Calculated properties

Ga4Pt2ScCa [Amm2, No. 38]; r2SCAN; density of states at the Fermi level: 0.42 per eV per atom
Cu4Ni3Hf2 [C2/m, No. 12]; r2SCAN; mean Hf Bader volume: 13.4 Å³; mean Ni Bader volume: 12.2 Å³; mean Cu Bader volume: 13.4 Å³
Y6CP2Te3 [C2/m, No. 12]; r2SCAN; occupied Te 5s band centre relative to EF: -12.18 eV; number of electrons in occupied 5p states per Te atom: 4.6; occupied Te 5p band centre relative to EF: -3.76 eV
AuNb5Ta4 [P4/mmm, No. 123]; r2SCAN; unscreened free-electron (Drude) plasma energy: 5.60 eV; smallest principal Drude plasma energy ħω_p: 4.51 eV; lowest plasmon energy ħω_pl: 20.24 eV; plasmonic figure of merit −ε′/ε″ at 633 nm: 0.44; percentage of solar radiation absorbed by an opaque slab: 33 %; luminous transmittance of a 10 nm thick film: 26 %
Ti6Bi7BaO24 [P1, No. 1]; r2SCAN; elastic tensor component C44: 51.7 GPa; elastic tensor component C55: 49.4 GPa; elastic tensor component C66: 59.6 GPa; elastic tensor component C14: -4.5 GPa; elastic tensor component C15: 2.1 GPa; elastic tensor component C16: 5.3 GPa
LaAu2ZnGa2 [P-3m1]; r2SCAN; Im ε_inter at ħω = 0.5 eV: 42; Im ε_inter at ħω = 0.75 eV: 52; Im ε_inter at ħω = 1 eV: 39; Im ε_inter at ħω = 1.25 eV: 26; Im ε_inter at ħω = 1.5 eV: 19; Im ε_inter at ħω = 2 eV: 17
RhLaSe3 [Pnma, No. 62]; r2SCAN; hole eff. mass (b direction): 0.40 m_e; hole effective mass along the a axis: 0.96 m_e; hole effective mass along [001]: 1.3 m_e
SnZnPdRh [F-43m, No. 216]; r2SCAN; Re(ε) at 633 nm: -1.6; imaginary part of the relative permittivity at 633 nm: 8.0
ZnPt12Y3 [P4/mmm, No. 123]; r2SCAN; number of electrons in occupied 4d states per Y atom: 2.2; occupied Y 4d band centre relative to EF: -3.35 eV; number of electrons in occupied 5d states per Pt atom: 9.0; occupied Pt 5d band centre relative to EF: -3.09 eV; number of electrons in occupied 3d states per Zn atom: 10; occupied Zn 3d band centre relative to EF: -7.01 eV
V2Zn3 [I4/mmm]; r2SCAN; Im ε_inter at ħω = 0.5 eV: 30; Im ε_inter at ħω = 0.75 eV: 30; Im ε_inter at ħω = 1 eV: 22; Im ε_inter at ħω = 1.25 eV: 16; Im ε_inter at ħω = 1.5 eV: 19; Im ε_inter at ħω = 2 eV: 26
CaY2ZrN4 [P2/m]; r2SCAN; computed band-gap energy: 0.00 eV
C16H18RuS2 [P-1, No. 2]; r2SCAN+rVV10 shifted to the HSE06 gap; zero-frequency electronic refractive index: 1.96; ion-clamped dielectric constant: 3.83; RI at 589 nm: 2.04; double refraction at long wavelengths: 0.214; birefringence at a wavelength of 589 nm: 0.250; constringence: 14
Ac2OTe2 [Ibam, No. 72]; r2SCAN+rVV10; Vzz(Ac): 35.4 ×10²¹ V/m²; actinium electric field gradient (EFG) asymmetry parameter: 0.48; Vzz(O): 0.80 ×10²¹ V/m²; oxygen electric field gradient (EFG) asymmetry parameter: 0.43; magnitude of CQ(O): 0.496 MHz; highest zero-field quadrupole resonance frequency of the O nuclei: 0.144 MHz
Ni10MgP3 [Fm-3m, No. 225]; r2SCAN; mean Mg Bader volume: 5.6 Å³; mean Ni Bader volume: 12.2 Å³; mean P Bader volume: 12.4 Å³
IrRu2W [Ama2, No. 40]; r2SCAN; number of electrons in occupied 5d states per W atom: 4.8; occupied W 5d band centre relative to EF: -3.15 eV; number of electrons in occupied 4d states per Ru atom: 7.2; occupied Ru 4d band centre relative to EF: -2.93 eV; number of electrons in occupied 5d states per Ir atom: 7.8; occupied Ir 5d band centre relative to EF: -3.75 eV
ZnIrNbMg [F-43m, No. 216]; r2SCAN; mean Mg Bader volume: 5.1 Å³; mean Nb Bader volume: 14.6 Å³; mean Ir Bader volume: 27.2 Å³; mean Zn Bader volume: 15.6 Å³